Simulation summary

formula	system	method	remark	result
reaction cyclo[C(C(C)2)CCC(CH3)(O)CHCH]* → cyclo[C(CC)CCC(CH3)(O)CHCH]* + C* on Ru(10-11)	-	harmonic transition-state theory on optB88-vdW//rev-vdW-DF2	the same calculation in rev-vdW-DF2 missed its lab check on barriers	decadic logarithm of the forward rate coefficient in s⁻¹ at 200 °C 6.3; decadic logarithm of the forward rate coefficient in s⁻¹ at 300 °C 7.5; decadic logarithm of the forward rate coefficient in s⁻¹ at 400 °C 8.4; log10 of the reverse rate constant in s⁻¹ at 300 °C, per site at unit coverages 0.7
reaction Mo((CH3)3CN)2(N(CH3)2)2* → Mo(CH3C(CH2)(CH3)N)((CH3)3CN)(N(CH3)2)2* + H* on Mo(110) precovered with 4.6 O per nm²	lateral cell area: 1.75 nm²	harmonic transition-state theory on optB88-vdW//rev-vdW-DF2	the same calculation in rev-vdW-DF2 missed its lab check on clean surfaces' barriers; may be too fast, as any rise to the separated fragments isn't counted	decadic logarithm of the forward rate coefficient in s⁻¹ at 200 °C 0.9; decadic logarithm of the forward rate coefficient in s⁻¹ at 300 °C 2.9; decadic logarithm of the forward rate coefficient in s⁻¹ at 400 °C 4.3; base-10 logarithm of the reaction probability per incident gas molecule at 300 °C, if not blocked by the layer 0.0